Simulation summary

Q: What does r2SCAN give for a substitutional Na impurity at the Ta site in cubic tantalum(IV) carbide (TaC) (Fm-3m, cubic)?
A: The Bader charge on Na is 0.80 e, the Na site moment, m(Na) is 0 μB, the relaxation volume is 1.5 Å3 and the minimum Na-C distance is 2.31 angstrom.